Calculated properties

NbV2Cr21 (C2/m); r2SCAN; average distance d_avg from V to the 8 nearest atoms 2.480 Å; average distance d_avg from Nb to the 8 nearest atoms 2.527 Å
Cu₂Mg₂Ba₃Sb₄ (P3̄m1, no. 164), V_Sb[0] center (4-fold site), supercell size: 44 atoms; r2SCAN; mean outward displacement of first-shell atoms from the defect site -0.049 Å; displacement d_max of the most displaced host atom 0.105 Å
Cs2HOCl, (010) film, about 9 Å thick (on the ordered crystal's own axes); PBEsol; ionization potential 4.64 eV
Y2Rh3PdGa4 (C222), Zr substituting for Y, 1 in 6; PBEsol; density of states within about 0.4 eV of the Fermi energy 0.557 states/eV per atom
Zn₆Ag₅Au (C2/m, no. 12); HSE06; theoretical VBM–CBM gap 0.00 eV
GaCuGe(1 1 0) slab (F4̄3m, no. 216), t_film = 10.2 Å; PBEsol; WF 4.57 eV
Sr2Ni2SnGe3 (Cm); PBEsol; V/N 20.4 Å3/atom
SnAgLu(101̄0) slab (P6₃mc, no. 186), t_film = 8.0 Å; r2SCAN; γ_surf 1.33 J/m^2